r2SCAN molecular dynamics run on initially clean buckled-dimer Si(100)-p(2×2) with 13.5 F atoms added per nm², one impact of a neutral 25 eV H atom, incident along the normal, on a line that passes 0.72 Å from F 1.0 Å above the top and 1.81 Å from Si 0.2 Å below the top, slab at 0 K, depths below the host's highest atom, negative above it (remark: one trajectory, not a mean) finished: ΔE_pot(t = 5.7 fs) = 1.44 eV, ΔE_pot(t = 6.6 fs) = 1.36 eV, ΔE_pot(t = 12.5 fs) = 14.81 eV, ΔE_pot(t = 15.4 fs) = 0.23 eV, ΔE_pot(t = 25.3 fs) = 2.35 eV, ΔE_pot(t = 34.7 fs) = 1.45 eV
r2SCAN molecular dynamics run on initially clean Al(110) with 8.9 O atoms added per nm², recoil ejection of Al from the surface, kick along the outward normal to the Al atom, which has 2 Al-Al and 4 Al-O bonds to the surface and lies 0.49 Å below the highest atom, 0.90 nm² cell at 0 K, one trajectory after a recoil of 15.51 eV finished: ΔE_pot(t = 5.2 fs) = 1.38 eV, ΔE_pot(t = 10.76 fs) = 3.19 eV, ΔE_pot(t = 15.73 fs) = 4.68 eV, ΔE_pot(t = 22.37 fs) = 6.36 eV, ΔE_pot(t = 29.88 fs) = 7.67 eV, ΔE_pot(t = 36.9 fs) = 8.43 eV
r2SCAN molecular dynamics run on (100) face of TiN with no adsorbed species, one impact of a neutral 50 eV Ar atom, incident along the normal, on a line that passes 0.63 Å from N at the top and 1.49 Å from Ti 0.2 Å below the top, slab at 0 K, depths below the host's highest atom, negative above it (remark: one trajectory, not a mean) finished: ΔE_pot(t = 0.8 fs) = -0.03 eV, ΔE_pot(t = 5 fs) = -0.01 eV, ΔE_pot(t = 9.2 fs) = 0.42 eV, ΔE_pot(t = 13.4 fs) = 3.23 eV, ΔE_pot(t = 17.9 fs) = 11.68 eV, ΔE_pot(t = 23.3 fs) = 21.11 eV
r2SCAN molecular dynamics run on amorphous Si3N4 with NH2 and NH (rearranged configuration), one impact of a neutral 25 eV O atom, incident along the normal, on a line that passes 1.12 Å from N 4.2 Å below the top and 0.41 Å from Si 5.2 Å below the top, slab at 0 K, depths below the host's highest atom, negative above it (remark: one trajectory, not a mean; a learned potential made the glass) finished: ΔE_pot(t = 0.5 fs) = -0.08 eV, ΔE_pot(t = 4.1 fs) = -0.13 eV, ΔE_pot(t = 7.8 fs) = -0.19 eV, ΔE_pot(t = 11.4 fs) = -0.22 eV, ΔE_pot(t = 15 fs) = -0.26 eV, ΔE_pot(t = 18.6 fs) = -0.42 eV
r2SCAN molecular dynamics run on rearranged form of bare monoclinic HfO2(001), then modified (added HCl: 0.9 per nm²), recoil ejection of OH from the surface, kick along the outward normal to the group OH as a whole, which has 2 O-Hf bonds to the surface and whose O lies 0.94 Å below the highest atom, 1.06 nm² cell at 0 K, one trajectory after a recoil of 7.646 eV finished: ΔE_pot(t = 73.22 fs) = 6.29 eV
r2SCAN molecular dynamics run on one-layer-thick 2D MoS2, one impact of a neutral 50 eV Ar atom, incident at 75° from the normal, on a line that passes 1.74 Å from S at the top and 1.81 Å from S at the top, slab at 0 K, depths below the host's highest atom, negative above it (remark: one trajectory, not a mean) finished: ΔE_pot(t = 0.8 fs) = -0.02 eV, ΔE_pot(t = 5 fs) = -0.01 eV, ΔE_pot(t = 9.2 fs) = 0.02 eV, ΔE_pot(t = 13.4 fs) = 0.04 eV, ΔE_pot(t = 17.6 fs) = 0.08 eV, ΔE_pot(t = 21.8 fs) = 0.27 eV
r2SCAN molecular dynamics run on α-quartz SiO2(0001) with 9.7 geminal silanols per nm², after 6.3 exchanges per nm² of OH for Cl, one impact of a neutral 25 eV Ar atom, incident along the normal, aimed at a point 0.1 Å from the highest Si atom, on a line that passes 1.97 Å from Cl 2.7 Å above the top and 1.32 Å from H 1.7 Å above the top, slab at 0 K, depths below the host's highest atom, negative above it (remark: the total energy wasn't well conserved; one trajectory, not a mean) finished: ΔE_pot(t = 382.4 fs) = 6.95 eV, ΔE_pot(t = 422.9 fs) = 6.27 eV
r2SCAN molecular dynamics run on clean Cu(111), one impact of a neutral 25 eV F atom, incident along the normal, on a line that passes 0.71 Å from Cu at the top and 1.90 Å from Cu at the top, slab at 0 K, depths below the host's highest atom, negative above it (remark: one trajectory, not a mean) finished: ΔE_pot(t = 23.3 fs) = 4.14 eV, ΔE_pot(t = 29.8 fs) = 0.97 eV, ΔE_pot(t = 41.6 fs) = 3.32 eV, ΔE_pot(t = 53.7 fs) = 5.85 eV, ΔE_pot(t = 66.5 fs) = 7.78 eV, ΔE_pot(t = 80 fs) = 9.09 eV